Q: What does DFT (LDA) give for CdIn2SnO6 (No. 146) (-1.5% uniaxial deformation along [1-100])?
A: The volume is 13 Å^3/atom.